DFT results

formula, case, method, remark, result
aqueous half-reaction [RuF3(OH)(H2O)2] + e⁻ ⇌ [RuF3(OH)(H2O)2]⁻, -, PBE0-D3(BJ)/SMD//B3LYP-D4 with 12 explicit outer waters, the method's mean absolute error on like measurements is 0.19 V, standard reduction potential on the SHE scale 0.56 V
zinc blende silicon carbide, "aluminum-on-carbon substitution, charge state +3, 2 unpaired electrons, off-site Al resembling a vacancy-interstitial pair, free-carrier scattering neglected, defect concentration 1 × 10²⁰ cm⁻³", PBEsol (partly with r2SCAN force constants) + T-matrix and Boltzmann transport, "the same calculation in r2SCAN missed its lab check on dopants that give free carriers; the defect's scattering is probably a little low; leaves out scattering by the defect's spin or reorientation; may not be converged in the phonon mesh; from a small supercell, whose images affect the defect strongly", phonon thermal conductivity at 200 K 209 W/(m·K); phonon thermal conductivity at 400 K 124 W/(m·K); phonon thermal conductivity at 600 K 91.6 W/(m·K)